Computed values

compound & space group & case & theory & remark & result \\
\hline
Hf$_{2}$TiSiO$_{8}$ & Cmm2 & -2% biaxial strain in the (001) plane & PBEsol & - & longest distance from O to its first shell of neighbours 2.072 Å; strain normal to the (001) plane 1.281 % \\
CaCoS2O8 & C2/m & -0.5% uniaxial strain along [100] & HSE06 & - & longest distance from O to its first shell of neighbours 1.481 Å; mean transverse strain 0.090 % \\
Na$_{2}$Li$_{2}$TiS$_{2}$O$_{2}$ & C2/m & at 12 GPa & r2SCAN & - & longest distance from O to its first shell of neighbours 2.044 Å; change in volume -13.73 % \\
C$_{4}$H$_{4}$O$_{2}$ & P2$_{1}$ & at 1.5 GPa & HSE06+D3 & - & longest distance from O to its first shell of neighbours 1.229 Å; change in volume -9.953 % \\
ScBiO$_{4}$ (scandium bismuth oxide) & Cmmm & at 4 GPa & HSE06 & - & longest distance from O to its first shell of neighbours 2.110 Å; change in volume -2.234 % \\
moganite (SiO2) & C2/c & +3% uniaxial strain along [100] & r2SCAN & - & longest distance from O to its first shell of neighbours 1.623 Å; mean transverse strain -0.074 % \\
CuSnZn$_{2}$O$_{4}$ (copper tin zinc oxide) & Imm2 & at 4 GPa & rev-vdW-DF2 & - & longest distance from O to its first shell of neighbours 2.195 Å; change in volume -14.23 % \\
ZnNbVO6 & Cm & -1% uniaxial strain along [100] & HSE06 & - & longest distance from O to its first shell of neighbours 2.055 Å; mean transverse strain 0.315 % \\
Ge$_{2}$N$_{2}$O & Imm2 & -1% biaxial strain in the (100) plane & PBEsol & - & longest distance from O to its first shell of neighbours 1.765 Å; strain normal to the (100) plane 0.129 % \\
KAgO$_{2}$ (potassium silver oxide) & Pmmm & -3% biaxial strain in the (001) plane & HSE06 & - & longest distance from O to its first shell of neighbours 1.980 Å; strain normal to the (001) plane 1.553 % \\
SrSnO$_{3}$ (strontium tin oxide) & Imma & at 10 GPa & HSE06 & - & longest distance from O to its first shell of neighbours 2.021 Å; change in volume -5.274 % \\
C$_{6}$H$_{11}$NO$_{2}$ & P$\bar{1}$ & - & r2SCAN+D3(BJ) & - & longest distance from O to its first shell of neighbours 1.265 Å \\
C$_{16}$H$_{24}$Cl$_{2}$N$_{2}$O$_{4}$ & P$\bar{1}$ & +1% biaxial strain in the (001) plane & HSE06+D3 & - & longest distance from O to its first shell of neighbours 1.255 Å; strain normal to the (001) plane -1.026 % \\
Lu4CO3 & Cmmm & - & r2SCAN & - & longest distance from O to its first shell of neighbours 2.414 Å \\
KAsHf$_{2}$O$_{6}$ & Amm2 & at 3 GPa & r2SCAN & - & longest distance from O to its first shell of neighbours 2.222 Å; change in volume -1.877 % \\
PtSi$_{2}$O$_{4}$ & P2$_{1}$/c & -3% uniaxial strain along [100] & r2SCAN+rVV10 & - & longest distance from O to its first shell of neighbours 2.198 Å; mean transverse strain 0.964 % \\
CuNCO & P21/m & -1.5% biaxial strain in the (001) plane & HSE06+D3 & - & longest distance from O to its first shell of neighbours 1.179 Å; strain normal to the (001) plane 1.692 % \\
CuWO$_{3}$F$_{2}$ & P2$_{1}$/m & at 8 GPa & r2SCAN & - & longest distance from O to its first shell of neighbours 1.888 Å; change in volume -7.710 % \\
OF$_{2}$ & Pnma & at 8 GPa & r2SCAN+D3(BJ) & doubtful & longest distance from O to its first shell of neighbours 1.413 Å \\
CO & Pnma & at 1 GPa & HSE06+D3 & - & longest distance from O to its first shell of neighbours 1.131 Å; change in volume -16.30 % \\
MnO & Cm & at 4 GPa & r2SCAN & - & longest distance from O to its first shell of neighbours 2.016 Å; change in volume -3.300 % \\
C$_{14}$H$_{14}$N$_{4}$O$_{6}$ & P$\bar{1}$ & +2.4% uniaxial strain along [010] & HSE06+D3 & - & longest distance from O to its first shell of neighbours 1.268 Å; mean transverse strain -0.951 % \\
CuGaO2 & Pna21 & -0.8% uniaxial strain along [001] & r2SCAN & - & longest distance from O to its first shell of neighbours 2.221 Å; mean transverse strain 0.362 % \\
La$_{2}$NiO$_{4}$ (lanthanum nickel oxide) & Cmce & at 10 GPa & PBEsol & - & longest distance from O to its first shell of neighbours 2.310 Å; change in volume -5.422 % \\
orthorhombic CaZrO$_{3}$ & - & +0.8% uniaxial strain along [010] & r2SCAN & - & longest distance from O to its first shell of neighbours 2.448 Å; mean transverse strain -0.179 % \\
Ba2LaIrO6 & C2/m & -0.5% biaxial strain in the (001) plane & r2SCAN & - & longest distance from O to its first shell of neighbours 1.976 Å; strain normal to the (001) plane 0.614 % \\
BiNbO$_{4}$ (bismuth niobium oxide) & C2/c & +0.75% biaxial strain in the (010) plane & HSE06 & - & longest distance from O to its first shell of neighbours 1.919 Å; strain normal to the (010) plane -0.658 % \\
PbTiAs$_{2}$O$_{8}$ & C2/m & +3% biaxial strain in the (010) plane & HSE06 & - & longest distance from O to its first shell of neighbours 1.885 Å; strain normal to the (010) plane -1.459 % \\
CaSeO$_{3}$ & P2$_{1}$/c & +1.5% biaxial strain in the (010) plane & r2SCAN & - & longest distance from O to its first shell of neighbours 1.725 Å; strain normal to the (010) plane -0.647 % \\
Sr2Ta2O7 & Cmc21 & +0.75% uniaxial strain along [010] & r2SCAN & - & longest distance from O to its first shell of neighbours 2.164 Å; mean transverse strain -0.121 % \\
X2-Sc$_{2}$SiO$_{5}$ & C2/c & +0.75% biaxial strain in the (001) plane & r2SCAN & - & longest distance from O to its first shell of neighbours 2.351 Å; strain normal to the (001) plane -0.936 % \\
Bi$_{2}$WO$_{6}$ (bismuth tungsten oxide) & Aea2 & -1.5% biaxial strain in the (001) plane & HSE06 & - & longest distance from O to its first shell of neighbours 2.791 Å; strain normal to the (001) plane 0.459 % \\